Simulation summary

| Formula | Space group | System | Method | Remark | Result |
|---|---|---|---|---|---|
| diamond cubic Si | - | carbon in an interstitial position neighboring a platinum substitutional, charge +1, Cs symmetry, local vibrational mode: the 2nd highest of 2 | r2SCAN | - | harmonic isotope shift ν(¹³C) − ν(¹²C) for substitution of the defect C atom -19.6 1/cm |
| 4H-SiC | - | oxygen in an interstitial position neighboring beryllium incorporated on the silicon sublattice, 4H polytype, charge -2, Cs symmetry, local vibrational mode: the highest of 5, mainly a stretch of C-O | r2SCAN | - | ν_harm(¹⁸O) − ν_harm(¹⁶O) for isotopic substitution of the defect O -30.4 1/cm; change in harmonic vibrational frequency when carbon-13 replaces one carbon-12 atom 1.42 Å from the defect's oxygen -19.6 1/cm |
| monoclinic HfO₂ | No. 14 | tantalum incorporated on the hafnium sublattice neighboring silicon incorporated on the hafnium sublattice, charge +1, C1 symmetry, local vibrational mode: the highest of 2, mainly a stretch of O-Si | r2SCAN | its lab check passed, but had no case like this | ²⁸Si→³⁰Si isotope shift of the harmonic frequency for the defect's Si atom -5.6 1/cm; ¹⁶O → ¹⁸O isotope shift of the harmonic frequency for an O atom 1.64 Å from the defect Si atom -38.5 1/cm |
| wurtzite GaN | No. 186 | boron incorporated on the gallium sublattice, charge 0, C3v symmetry, local vibrational mode: the highest of 4, 2-fold degenerate | r2SCAN | may lie within the host's longitudinal optical band | harmonic vibrational frequency shift on substituting ¹⁰B for the defect's ¹¹B 14.7 1/cm |